Computed values

Task: estimate the rSCAN result for polar orthorhombic ZrO2(100) (film thickness 7.9 Å) (remark: doubtful: a label or description may not fit the structure that was computed).
Answer: IP 7.71 eV

Q: What does DFT (r2SCAN) give for the (11-20) surface of MgCd2O3 [P3m1] (5.2 Å film)?
A: The IP is 5.59 eV.